{"formula": "N dangling bond (backed by three Ga) with O in place of the N near the interface of Si3N4 on the polar faces of GaN", "case": "1.0 Å deep in GaN, interface 2, N-face (0001̄) GaN/Si₃N₄", "xc": "HISS", "remark": "one site in one model; not checked against measurements", "passivation reaction energy (negative if exothermic) exchanging atoms with O2 molecules and N2 molecules (Fermi level at mid-gap of GaN) [eV]": -4.14}